## Pt5PbSi (P4/mmm, No. 123)
DFT (r2SCAN) results
bulk resistivity at room temperature: 23.0 μΩ·cm

## ScZrSnC (P63mc, No. 186)
PBEsol + SOC results
bulk resistivity at room temperature: 15.0 μΩ·cm

## Hf6RhSb2 (P-62m, No. 189)
DFT (r2SCAN) results
bulk resistivity at room temperature: 44.0 μΩ·cm

## BaRuP (P4/nmm)
DFT (r2SCAN) results
bulk resistivity at room temperature: 46.0 μΩ·cm

## GdRu2Ge2 (I4/mmm, No. 139)
DFT (PBEsol) results
bulk resistivity at room temperature: 22.0 μΩ·cm

## Hf4AlAs (I422)
PBEsol + SOC results
bulk resistivity at room temperature: 33.0 μΩ·cm

## Fe4Pt (I4/m)
DFT (PBEsol) results
bulk resistivity at room temperature: 4.2 μΩ·cm

## Sc2Se (Cmcm, No. 63)
DFT (r2SCAN) results
bulk resistivity at room temperature: 60.0 μΩ·cm

## Zr2InN (R-3m, No. 166)
DFT (r2SCAN) results
bulk resistivity at room temperature: 31.0 μΩ·cm

## CrZr2S4 (C2/m, No. 12)
DFT (PBEsol) results
bulk resistivity at room temperature: 140.0 μΩ·cm

## Zr3SiC (Cmcm, No. 63)
DFT (r2SCAN) results
bulk resistivity at room temperature: 32.0 μΩ·cm

## Ca4Pd4Si3 (C2/c, No. 15)
DFT (PBEsol) results
bulk resistivity at room temperature: 57.0 μΩ·cm

## YAuSn (P63mc, No. 186)
PBEsol + SOC results
bulk resistivity at room temperature: 47.0 μΩ·cm

## L10 MnIr (P4/mmm, No. 123)
DFT (PBEsol) results
bulk resistivity at room temperature: 9.4 μΩ·cm

## MgZn2-type ZrRu2
DFT (r2SCAN) results
bulk resistivity at room temperature: 120.0 μΩ·cm

## PrAu3Al7 (R-3c)
DFT (r2SCAN) results
bulk resistivity at room temperature: 17.0 μΩ·cm

## SrCuSn2 (Cmcm, No. 63)
DFT (r2SCAN) results
bulk resistivity at room temperature: 23.0 μΩ·cm

## SrPdSi3 (I4mm, No. 107)
DFT (r2SCAN) results
bulk resistivity at room temperature: 22.0 μΩ·cm

## CaGa (Cmcm, No. 63)
DFT (r2SCAN) results
bulk resistivity at room temperature: 43.0 μΩ·cm

## Ti2AlN (P63/mmc, No. 194)
DFT (r2SCAN) results
bulk resistivity at room temperature: 18.0 μΩ·cm
lab value: resistivity 34.3 μΩ cm (211 MAX phase, 300 K, sample b, residual resistivity ratio 2.8)

## Ti4GeN3 (P63/mmc, No. 194)
DFT (r2SCAN) results
bulk resistivity at room temperature: 32.0 μΩ·cm

## calcium subnitride (R-3m, No. 166)
DFT (r2SCAN) results
bulk resistivity at room temperature: 9.8 μΩ·cm

## Tb4PtGa12 (Im-3m)
DFT (r2SCAN) results
bulk resistivity at room temperature: 28.0 μΩ·cm

## CaNbO3 (Pnma, No. 62)
DFT (r2SCAN) results
bulk resistivity at room temperature: 23.0 μΩ·cm